Calculated properties

Crystal; System; Method; Density of states within about 0.2 eV of the Fermi level [states/eV per atom]; Spin polarisation near the Fermi level [%]; Largest spin moment on one atom [μB]
Co2Ge; film with its surfaces parallel to the (100) planes, thickness ≈ 7 Å, Ni substituted for the outermost Co; DFT-PBEsol; 1.243; -52.46; 1.290